Simulation summary

crystal, system, functional, remark, C_Q (e²qQ/h) of ¹⁷O [MHz]
amorphous InGaZnO4 of low density (5.53 g/cm³), "O atom (bonded to 1 In, 1 Ga and 2 Zn at 1.87 to 2.29 Å), defect-free, quenched sample 6", LAK on r2SCAN geometries, such values missed their lab check; a learned potential made the glass, 1.46